Computed values

| Compound | Space group | Case | Theory | Cutoff frequency for 50% of the phonon heat transport [cm-1] | Cutoff frequency for 90% of the phonon heat transport [cm-1] |
|---|---|---|---|---|---|
| NiPdF6 | R-3 | for T = 300 K | r2SCAN+U | 71 | 142 |
| Rb2CoF4 | I4/mmm | for T = 300 K | r2SCAN+U | 44 | 230 |
| Ho2CuB4O10 | P21/c | at 300 K | r²SCAN | 64 | 289 |
| Ba2AlRuO6 | R-3m | for T = 600 K | r²SCAN | 61 | 268 |
| MgHfIrAl | F-43m | at 300 K | r²SCAN | 65 | 115 |
| NiTi2O5 | Cmcm | for T = 600 K | r2SCAN+U | 70 | 310 |
| BaNd2ZnS5 | I4/mcm | for T = 300 K | r²SCAN | 40 | 127 |
| Li2SrGeS4 | I-42m | for T = 600 K | r²SCAN | 61 | 180 |
| HfTe3 | P21/m | at 600 K | r2SCAN+rVV10 | 40 | 92 |
| La2OSe2 | Pnma | for T = 300 K | r2SCAN+rVV10 | 39 | 114 |
| Rb2MgFeH6 | P-3m1 | for T = 300 K | r²SCAN | 153 | 265 |
| Nb4N5 | I4/m | at 300 K | r²SCAN | 95 | 197 |
| MgO | R-3m | for T = 300 K | r²SCAN | 225 | 382 |
| Cu3(AsO4)2 | P-1 | for T = 600 K | r²SCAN | 61 | 193 |
| Ag2GaAlSe4 | I-4 | at 300 K | r2SCAN+rVV10 | 37 | 111 |
| SiS | Cmc21 | for T = 300 K | r2SCAN+rVV10 | 121 | 261 |
| C40 NbSi2 | P6222 | for T = 300 K | r²SCAN | 119 | 223 |
| Ba3Hf2ZrO9 | P-3m1 | for T = 300 K | r²SCAN | 92 | 291 |
| Ba2YInO5 | Cmc21 | for T = 600 K | r²SCAN | 57 | 196 |
| CdInPSe | R3m | for T = 600 K | r2SCAN+rVV10 | 33 | 82 |
| YAl3O6 | C2/c | for T = 600 K | r²SCAN | 87 | 383 |
| K2Co(CO3)2·4H2O | P21/c | for T = 300 K | r2SCAN+U+rVV10 | 43 | 154 |
| Ba4Sb2O | I4mm | for T = 300 K | r2SCAN+rVV10 | 31 | 125 |
| wurtzite GaAs | P63mc | at 600 K | r²SCAN | 63 | 130 |